{"formula": "thermal ALD of cobalt on Co(0001) with Co2(CO)8 as the precursor, followed by O2 and then CH3OH", "case": "doses: 10 Pa for 2 s then 100 Pa for 10 s then 100 Pa for 10 s, with 5 s purges", "xc": "a mean-field microkinetic model on rev-vdW-DF2 (worse than guessing on published processes)", "remark": "this model missed its lab check; may miss an oxide, with no Hubbard U; the model has no sink for the precursor's carbon, so any that stays limits growth; saturation is unsure, as dense layers rebuild the surface; unlimited, CVD-like growth from an endless supply of gas, with solid C favoured", "net growth per cycle of cobalt at a deposition temperature of 100 °C [atoms/nm²]": 28, "net growth per cycle of cobalt at a deposition temperature of 200 °C [atoms/nm²]": 19000, "net growth per cycle of cobalt at a deposition temperature of 300 °C [atoms/nm²]": 170000, "net growth per cycle of cobalt at a deposition temperature of 400 °C [atoms/nm²]": 160000}
{"formula": "thermal ALD of CoSi2 on Si-terminated CoSi2(111) from Co(Me-amd)2, then SiH3N(CH3)2", "case": "doses: 10 Pa for 2 s then 100 Pa for 10 s, with 5 s purges, Me-amd: N,N'-dimethylacetamidinate", "xc": "a mean-field microkinetic model on r2SCAN+rVV10//rev-vdW-DF2 (worse than guessing on published processes)", "remark": "this model missed its lab check; growth from the precursor alone may be false; the precursor already loosens a ligand as it lands; the model has no sink for the precursor's carbon, so any that stays limits growth; the precursor may be bound too weakly, as this method favours another spin; unlimited, CVD-like growth from an endless supply of gas, with solid C favoured; the amount may depend on the film's assumed reach", "net growth per cycle of cobalt at a deposition temperature of 300 °C [atoms/nm²]": 110}